{"compound": "cubic OsTh", "space_group": "Pm-3m", "method": "GGA-PBE", "calculated bandgap [eV]": 0.0}
{"compound": "rhombohedral AlGeSe(0001) surface", "space_group": "R-3m", "method": "band alignment in G0W0 (on r²SCAN's bands)", "one-shot GW electron affinity at the most stable facet [eV]": 3.56}